Within PBEsol, CaB<sub>2</sub>S<sub>4</sub> (space group Cccm) is found to have a Debye temperature Θ<sub>D</sub> from the average sound velocity of 458.4 K. Within PBEsol, indium gallium aluminum arsenide (In<sub>2</sub>GaAlAs<sub>4</sub>) (space group P-4m2) is found to have a Debye temperature Θ<sub>D</sub> from the average sound velocity of 284.7 K. In<sub>5</sub>P<sub>4</sub>Sb (space group Imm2) was studied in PBEsol, where its Debye temperature Θ<sub>D</sub> from the average sound velocity equals 266.2 K. Al7P4Sb3 (space group R3) was studied in PBEsol, where its Debye temperature Θ<sub>D</sub> from the average sound velocity equals 382.5 K. Within PBEsol, intermetallic Sr<sub>2</sub>Pd<sub>2</sub>Ag (space group Immm) is found to have a Debye temperature Θ<sub>D</sub> from the average sound velocity of 217.3 K. AgSnSb2 (space group Cmmm) was studied in PBEsol, where its Debye temperature Θ<sub>D</sub> from the average sound velocity equals 175.0 K. BiAlPAs (space group Cc) was studied in r2SCAN, where its Debye temperature Θ<sub>D</sub> from the average sound velocity equals 231.6 K. Within PBEsol, K<sub>2</sub>TlAsCl<sub>6</sub> (space group R3) is found to have a Debye temperature Θ<sub>D</sub> from the average sound velocity of 155.5 K. intermetallic YNiCuZn (space group R3m) was studied in PBEsol, where its Debye temperature Θ<sub>D</sub> from the average sound velocity equals 311.5 K. LiIn<sub>2</sub>PS<sub>2</sub> (space group I-4m2) was studied in PBEsol, where its Debye temperature Θ<sub>D</sub> from the average sound velocity equals 269.1 K. Within PBEsol, indium gallium antimonide (InGa<sub>2</sub>Sb<sub>3</sub>) (space group C2/m) is found to have a Debye temperature Θ<sub>D</sub> from the average sound velocity of 219.1 K. Sc<sub>2</sub>Tl<sub>2</sub>SSe<sub>3</sub> (space group P3m1) was studied in PBEsol, where its Debye temperature Θ<sub>D</sub> from the average sound velocity equals 239.0 K. Within PBEsol, intermetallic Zr<sub>2</sub>NbAu (space group P4/mmm) is found to have a Debye temperature Θ<sub>D</sub> from the average sound velocity of 250.3 K. cesium rubidium palladium hydride (CsRbPdH<sub>2</sub>) (space group R3m) was studied in PBEsol, where its Debye temperature Θ<sub>D</sub> from the average sound velocity equals 118.1 K. Within PBEsol, ZrAgAl2 (space group P4/mmm) is found to have a Debye temperature Θ<sub>D</sub> from the average sound velocity of 417.5 K. Y<sub>4</sub>AsN<sub>3</sub> (space group Pm-3m) was studied in PET-OMat-S (machine-learned potential), where its Debye temperature Θ<sub>D</sub> from the average sound velocity equals 495.4 K. Within PBEsol, Rb2MgI2Cl2 (space group I4/mmm) is found to have a Debye temperature Θ<sub>D</sub> from the average sound velocity of 139.6 K. Y2Pt2In (space group Immm) was studied in HSE06, where its Debye temperature Θ<sub>D</sub> from the average sound velocity equals 236.7 K. titanium vanadium oxide (TiV<sub>2</sub>O<sub>4</sub>) (space group Imma) was studied in PBEsol, where its Debye temperature Θ<sub>D</sub> from the average sound velocity equals 435.2 K. Within HSE06, WGeSi (space group Cmmm) is found to have a Debye temperature Θ<sub>D</sub> from the average sound velocity of 563.4 K. Within HSE06, MgZn2P2 (space group P-3m1) is found to have a Debye temperature Θ<sub>D</sub> from the average sound velocity of 406.7 K. Within PBEsol, intermetallic Sr<sub>2</sub>Pd<sub>3</sub> (space group Immm) is found to have a Debye temperature Θ<sub>D</sub> from the average sound velocity of 229.2 K. cesium rubidium calcium phosphide (CsRbCa<sub>2</sub>P<sub>2</sub>) (space group P4mm) was studied in PBEsol, where its Debye temperature Θ<sub>D</sub> from the average sound velocity equals 205.4 K. Within PBEsol, Be3Mg3S5Te (space group P3m1) is found to have a Debye temperature Θ<sub>D</sub> from the average sound velocity of 378.2 K. Within LDA, ScInN2 (space group R-3m) is found to have a Debye temperature Θ<sub>D</sub> from the average sound velocity of 637.0 K. KBrCl2 (space group R-3m) was studied in PBEsol, where its Debye temperature Θ<sub>D</sub> from the average sound velocity equals 136.3 K. Within PBEsol, Ge4S2SeTe (space group Cm) is found to have a Debye temperature Θ<sub>D</sub> from the average sound velocity of 290.6 K. Within HSE06, ZrAuAl2 (space group P4/mmm) is found to have a Debye temperature Θ<sub>D</sub> from the average sound velocity of 369.4 K. Within PBEsol, SrAlGaGe2O8 (space group P3) is found to have a Debye temperature Θ<sub>D</sub> from the average sound velocity of 343.5 K. gallium tin antimonide (GaSnSb) (space group P-3m1) was studied in LDA, where its Debye temperature Θ<sub>D</sub> from the average sound velocity equals 240.8 K. MgPb<sub>2</sub>SSe<sub>2</sub> (space group P-3m1) was studied in PBEsol, where its Debye temperature Θ<sub>D</sub> from the average sound velocity equals 236.1 K. Within PBEsol, intermetallic Mo<sub>4</sub>Pt<sub>3</sub>Ir (space group Cmm2) is found to have a Debye temperature Θ<sub>D</sub> from the average sound velocity of 445.2 K.